amorphous InGaZnO4 (cooled at 3 K/ps), O atom (bonded to 1 In, 1 Ga and 2 Zn at 1.88 to 2.57 Å), defect-free, quenched sample 8 | r2SCAN meta-GGA (remark: such values missed their lab check; a learned potential made the glass) | C_Q(¹⁷O): 3.89 MHz | EFG asymmetry parameter η: 0.50